Compound  Space group  Functional  S-wave velocity of the polycrystalline material [km s⁻¹]  Debye temperature (elastic) [K]
V-Ir-Rh compound V2IrRh5  I4/mmm, no. 139  PET-OMAD-S (machine-learned potential)  3.692  514.8
cesium potassium rubidium fluoride (CsK2Rb2F5)  C2/m, no. 12  PET-MAD-S 1.6+D3(BJ) (machine-learned potential)  1.971  236.4
Mo-Ag compound Mo3Ag  P2/m, no. 10  DFT (PBEsol)  2.326  312.4
niobium nickel germanide (NbNiGe)  P-62m, no. 189  DFT (PBEsol)  3.344  461.1
AgAlSiTe3Se  P1, no. 1  PET-OMAD-S (machine-learned potential)  1.888  205.2
sodium lanthanum bismuth selenide (Na2LaBiSe4)  P2/m, no. 10  DFT (PBEsol)  1.966  216.7
magnesium mercury cadmium sulfide (MgHg2Cd2S5)  Imm2, no. 44  DFT (PBEsol)  1.754  202.7
Ba2Pd2TeSe  C2/m, no. 12  SevenNet-0 (machine-learned potential)  1.579  173.1